DFT results

Q: What does DFT-r2SCAN give for graţianite (Bi2MnS4) (FM)?
A: The net spin moment is 0.71 μB per atom.

Task: estimate the DFT-HSE06 result for LiSrHfNbO6 (F-43m).
Answer: volume 12.9 A^3/atom

Q: What does HSEsol+SOC give for La8Sb3As2S3 (C2/m) (uniaxial strain ∥ [001]: +1%)?
A: The computed electronic band gap is 0.00 eV.

Task: estimate the LAK result for AuInS2 (P42/m) (+1% biaxial strain in the (001) plane, other dimensions held) (remark: doubtful).
Answer: hole effective mass mh* harmonically averaged over directions 1.544 m_e

Task: estimate the PBEsol+SOC result for Fe6GeO8 (Fm-3m) (6 GPa).
Answer: net spin moment 0.80 μB per atom

Q: What does AM05+SOC give for GaMnTa (I4mm)?
A: The DOS within ~0.2 eV of EF is 1.008 states/eV per atom, the largest local magnetic moment (spin contribution) is 0.466 Bohr magnetons and the maximum absolute local orbital moment is 0.019 Bohr magnetons.

Task: estimate the SevenNet-0 (machine-learned potential) result for HfZn2GeO6 (R3).
Answer: Voigt–Reuss–Hill shear modulus 66.38 GPa, VRH Young's modulus 177.3 GPa, second-order elastic constant C11 291.0 GPa, second-order elastic constant C12 165.4 GPa, second-order elastic constant C13 118.7 GPa and second-order elastic constant C33 248.1 GPa

Q: What does PET-OMat-S (machine-learned potential) give for PdNiGe2 (P21/m)?
A: The incompressibility is 122 GPa.